With r2SCAN meta-GGA, we obtain for the S–F complex (S_O–Fᵢ) in monoclinic hafnium(IV) oxide (most stable configuration of each charge state) (remark: not checked against measurements) a transition level above valence band (+1/-1) of 1.93 eV, a pressure coefficient of the transition level's height above the valence band (+1/-1) of -22 meV/GPa and a pressure coefficient of the transition level's depth below the conduction band (+1/-1) of 27 meV/GPa.